DFT results

Compound & Space group & System & Functional & Remark & Result & expt. \\
\hline
Ba5Er8Zn4O21 & I4/m & - & HSE & 4f levels left out & calculated band gap 4.93 eV & - \\
Pt(HF$_{2}$)F$_{4}$ & C2/m & - & r2SCAN+rVV10 & - & electric field gradient V$_{zz}$ at H 0.90 ×10²¹ V/m²; asymmetry parameter of the electric field gradient at H 0.44; absolute value of the nuclear quadrupole coupling constant of hydrogen 0.062 MHz; position of the highest-frequency peak in the hydrogen NQR spectrum 0.053 MHz & - \\
MgAu$_{2}$In & Fm$\bar{3}$m & - & r²SCAN & - & interband imaginary permittivity ε″ at 3 eV 4.4; interband imaginary permittivity ε″ at 5 eV 3.0 & - \\
YPt$_{2}$Zn$_{5}$ & Immm & - & r²SCAN & - & Fermi-level density of states g(E$_{F}$) in the presence of SOC 0.35 per eV per atom; spin-orbit-corrected cohesive energy E$_{coh}$ 3.28 eV per atom & - \\
Sr2GdCu2GaO7 & Ima2 & - & r²SCAN & - & magnetic moment per atom 0.00 μB per atom & - \\
Ti$_{4}$NiRh$_{3}$ & P4/mmm & - & r²SCAN & - & bare conduction-electron plasma energy E$_{p}$ 4.81 eV; energy of the lowest plasmon mode 11.87 eV; total solar absorptance of an opaque surface 42 %; T$_{vis}$ of a 10 nm film 31 %; width of the photon-energy range with hyperbolic dispersion 0.00 eV; absorptive part ε$_{2}$ of the interband dielectric function averaged from 800 to 2500 nm 33 & - \\
BiMgAuTe$_{3}$ & P2$_{1}$/m & - & r2SCAN+rVV10 & - & average Bader charge of Bi 0.81 e; average Bader charge of Mg 1.61 e; average Bader charge of Au -0.25 e; average Bader charge of Te -0.72 e & - \\
Ba$_{2}$Pd$_{6}$ZnSn & C2/m & 119Sn nuclear gamma resonance (NGR) spectrum & r²SCAN & - & Sn Mössbauer isomer shift with respect to CaSnO$_{3}$ or SnO$_{2}$ 1.75 mm/s; Sn quadrupole splitting 1.70 mm/s; electric field gradient V$_{zz}$ at Sn -20.5 ×10²¹ V/m²; asymmetry parameter of the electric field gradient at Sn 0.04 & - \\
YOF & Pbca & - & r²SCAN & - & G 70.7 GPa; Young's modulus 182 GPa; Poisson's ratio (μ) 0.29; density 5.22 g/cm³; K 144 GPa; elastic anisotropy index Aᵁ 0.66 & YOF (rhombohedral, R-3m): density = 5.23 g/cm³ (powder, X-ray density, X-ray diffraction) \\
TiFePd$_{6}$ & P4/mmm & - & r²SCAN & - & cell volume per atom 14.6 Å3/atom & - \\
LiPbPuO$_{5}$ & C2/c & - & r2SCAN+U & - & E above hull 119 meV atom⁻¹; density 7.33 g/cm³ & - \\
Rb$_{4}$NaPa$_{3}$Se$_{8}$ & R$\bar{3}$m & - & r2SCAN+rVV10 & - & electron effective mass for density of states calculations 5.1 m0; effective density of states for electrons at room temperature 2.9e+20 per cm³; energy offset of the next same-spin conduction band 0.00 eV; effective hole mass for density of states calculations 17 m0; valence band effective density of states N$_{v}$ at room temperature 1.8e+21 per cm³; splitting between the top valence band and the next same-spin band 0.02 eV & - \\